Calculated properties

| compound | space group | system | functional | remark | total magnetic moment per atom [μB/atom] |
|---|---|---|---|---|---|
| C2 Co3 Fe3 Mg2 | P4mm, tetragonal | uniaxially strained by +1% along [110], zero transverse strain | DFT (PBEsol) | - | 0.51 |
| C1 In1 Mn3 | Pm-3m, cubic | same cell size and shape as Ti3InC | WC | - | 1.87 |
| FeV2C2 | Pnnm | - | DFT (PBE) | - | 0.19 |
| Sc2NiFeO6 | R3 | - | RPBE | - | 0.20 |
| Co5 Ge2 Si3 | P4/mmm, tetragonal | (001)-plane biaxial strain: +2.25% | r2SCAN meta-GGA | - | 0.44 |
| Sr2InNiO5 | Ima2 | - | PBE+U | - | 0.11 |
| ZnCr2O4 | Fd-3m | - | LDA+U | not the ground state | 0.86 |
| As2 Co1 Pt1 Sr1 | P21/c, monoclinic | - | DFT (PBE) | - | 0.00 |
| CoAg | P63/mmc | - | DFT-LDA | - | 0.80 |
| Co5AuSn2 | Amm2 | - | revTPSS | - | 0.72 |
| Bi1 Mn1 Mo1 O6 | C2, monoclinic | - | PBE+U | - | 0.44 |
| Nb1 O6 Ru1 Sr2 | P4/mmm, tetragonal | +1% uniaxial strain parallel to [110] | DFT (PBE) | - | 0.12 |
| Mn3Pd2Ni2 | R3m | - | DFT (PBE) | not the ground state; doubtful | 0.71 |
| Ba4 Fe1 Mn1 O6 | Cc, monoclinic | - | r2SCAN meta-GGA | - | 0.08 |
| N3 Nb2 V1 | Immm, orthorhombic | - | r2SCAN meta-GGA | - | 0.28 |
| S1 Se2 V2 | P-3m1, trigonal | at p = 4 GPa | rSCAN | - | 0.68 |